1. Ba3FeN3 (space group P63/m): r²SCAN ρ_calc 5.38 g/cm^3, energy above the convex hull of competing phases -56 meV/atom, electronic density of states at the Fermi level N(EF) 0.07 per eV per atom
2. CrTiCl6 (space group R3): r2SCAN+U magnetization M 0.00 μB per atom
3. Rb2CrBrCl3 (space group Aea2): r2SCAN+U+rVV10 cell volume per atom 29.5 Å³/atom
4. Rb2Cr3S4 (space group Cm): r2SCAN+rVV10 cell volume per atom 24.5 Å³/atom